Simulation summary

anatase (TiO₂), N–N complex (NO–NO), charge +1, spin 1/2, about Cs symmetry, nucleus: Ti with 4 O at 1.88 to 1.93 Å and 2 N at 1.93 to 2.09 Å, 2.09 Å from the atom with the most spin by PBEsol on HSE06 geometries (remark: hardly checked against measurements for such a metal; this charge is never the stable one; much of the isotropic part may be the PAW potential's error; the orbital term is left out, and may be large) -> ⁴⁷Ti isotropic hyperfine coupling constant 3.63 MHz